{"formula": "gaseous SbCl2(OtBu)", "case": "name: (tert-butoxo)dichloroantimony", "xc": "ωB97M-V//ωB97X-D3(BJ)", "Sb 5p share of the extra electron's orbital in the relaxed anion [%]": 77, "Cl 3p share of the extra electron's orbital in the relaxed anion [%]": 14, "root-mean-square radius of the extra electron's orbital in the relaxed anion [Å]": 1.9}
{"formula": "gaseous SbH2(OtBu)", "case": "name: (tert-butoxo)dihydridoantimony", "xc": "ωB97M-V//ωB97X-D3(BJ)", "Sb 5p share of the extra electron's orbital in the relaxed anion [%]": 69, "O 2p share of the extra electron's orbital in the relaxed anion [%]": 14, "H 1s share of the extra electron's orbital in the relaxed anion [%]": 7, "root-mean-square radius of the extra electron's orbital in the relaxed anion [Å]": 2.1}